According to PBEsol, a thin (100)-oriented layer of Ti2SiGe (film thickness ~7 Å, plane indexed on the ordered lattice, Nb replacing the outermost Ti atoms) has a work function of 4.21 eV.
According to LDA, a thin (001)-oriented layer of manganese phosphide MnP (thickness ≈ 9 Å, As substituted for the outermost P) (remark: doubtful: the cells may be in different spin or electronic states, so their differences needn't come from the stated change) has a net magnetic moment of 0.50 μB/atom.
At the SevenNet-0 (machine-learned potential) level, Mg2GaAl3O8 [R-3m] shows a formation energy of -2.80 eV/atom.
According to PBEsol, the (1 0 0) facet of theta-Al2O3 (slab thickness = 17.2 Å) has an electron affinity of 2.60 eV. In experiments on Al2O3 (amorphous), the electron affinity is 3 eV.
According to LDA, a neutral O vacancy in alpha-Ga2O3 [R-3c] (40-atom cell, Ga-rich) has a formation energy of 1.65 eV.
At the PBE level, A-type Y2O3 [P-3m1] shows a calculated smallest direct gap of 4.426 eV. In experiments on Y2O3 (Ia-3), the band gap is 5.5 eV.
According to PBE, monoclinic gallium aluminum nitride Ga3AlN4 [C2/m] has a lattice constant a of 9.899 Å, a lattice constant b of 2.984 Å, a lattice constant c of 5.172 Å, a density of 6.451 g/cm³, a mean distance to the nearest neighbour of 2.089 Å and a β of the conventional cell of 99.99 °.
At the PBE+D3(BJ) level, a sheet of γ-GaSe [R3m] (3 layers) (remark: doubtful) shows an electron affinity of 4.06 eV. Experiment gives GaSe (phase not stated) an electron affinity of 3.35 eV.